Simulation summary

PBEsol+DMFT predicts that a substitutional Mn impurity at the Pt site in pyrite-type platinum pernitride (6.25% Mn-doped) has a max. long-lived d moment (PM state) of 3.249 μ_B and a max. d-shell μ_inst of 3.446 μ_B.